Within PBEsol, the band of the umbrella of CH3 bonded to C (one mode per cell) at the reacting site after the step Si-H* + Si(nPr)Cl3 → Si-Si(nPr)Cl2* + HCl on H-terminated Si(100)-(2×1) (one H per dimer atom) (1.2 nm² surface cell) (remark: the product may have lower forms) is found to have a harmonic wavenumber of 1335 cm-1.
Within rev-vdW-DF2, the band of the torsion of OH bonded to Si (mixed with the motion of the slab's own bonds; skeletal bend at Si bonded to four O; 5 modes per cell) on α-quartz SiO2(10-10) with 7.6 vicinal silanols per nm² (1.3 nm² surface cell) (remark: such values missed their lab check in r2SCAN+rVV10; less sure, as it couples to atoms that were held) is found to have a harmonic wavenumber (intensity-weighted mean) of 791 cm-1.